Computed values

Within r2SCAN, an ordered alloy with Si on 1 of 8 N sites in aluminum nitride (AlN) [P6_3mc, hexagonal] (wurtzite structure, neutral Al8N7Si cell of symmetry P3m1, in tension along [0001], other stresses relaxed) (remark: run without spin, though a magnetic state lies lower at the highest stress) is found to have a tensile stress (true) at 1% extension of 3.01 GPa, a tensile stress (true) at 2.5% extension of 7.48 GPa, a tensile stress (true) at 5% extension of 14.5 GPa, a tensile stress (true) at 7.5% extension of 20.8 GPa, a tensile stress (true) at 8.8% extension of 23.2 GPa and a tensile stress (true) at 10% extension of 25.4 GPa.

silicon (Si) [Fd-3m, cubic] (under a constant hydrostatic pressure of 8 GPa, in tension along [100], other stresses relaxed, stress and strain counted from the hydrostatic state) was studied in RPBE, where its tensile stress (true) at 15% extension equals 21.7 GPa, its tensile stress (true) at 17.5% extension equals 25.0 GPa and its tensile stress (true) at 20% extension equals 27.7 GPa.

Within RPBE, GaAs [F-43m] (in tension along [100], other stresses relaxed) is found to have a tensile stress (true) at 30% extension of 15.7 GPa, a tensile stress (true) at 32.5% extension of 15.6 GPa and a tensile stress (true) at 35% extension of 15.0 GPa.